## Ca-Pt-Pd-Al compound Ca2Pt3PdAl4 (P-4m2)
r2SCAN-L results
density of states within about 0.4 eV of the Fermi level: 0.487 states/eV per atom

## W2RuCuAl4 (Pmm2), neutral Cu-on-Al antisite (next to 8 Al and 4 W), 32-atom cell
r2SCAN results
density of states within about 0.4 eV of the Fermi level: 0.557 states/eV per atom

## Fe-Co-Pt compound FeCo2Pt (P4/mmm), Co_{Pt}^{0} center, 32-atom cell
r2SCAN results
density of states within about 0.4 eV of the Fermi level: 0.698 states/eV per atom
spin polarisation near the Fermi level: -66.05 %
net spin moment of the cell: 59.11 μB
largest spin moment on one atom: 3.192 μB

## Ti-Ru-Pt-Al compound Ti2Ru4PtAl3 (R3m)
HSE06 results
density of states within about 0.4 eV of the Fermi level: 0.271 states/eV per atom